{"compound": "ordered PbS0.2Se0.8", "space_group": "C2/m", "system": "+1% biaxial strain parallel to (001)", "method": "HSE06", "volume per atom [A^3/atom]": 29.2}
{"compound": "Fe7Pt2Ni5", "space_group": "P4/mmm", "method": "PET-OMat-S (machine-learned potential)", "shear modulus (VRH average) [GPa]": 91.31, "Hill-averaged Young's modulus [GPa]": 230.0, "elastic modulus C11 [GPa]": 322.0, "elastic modulus C12 [GPa]": 27.39, "elastic modulus C13 [GPa]": 120.1, "elastic modulus C33 [GPa]": 259.2}
{"compound": "Mg3Cd2HgSe6", "space_group": "P3m1", "system": "at 2 GPa", "method": "r2SCAN", "average electron effective mass [mₑ]": 0.14}
{"compound": "Li3N", "space_group": "P6/mmm", "system": "+2.4% biaxial strain parallel to (0001)", "method": "TASK", "mh* (harmonic average over directions) [mₑ]": 1.492}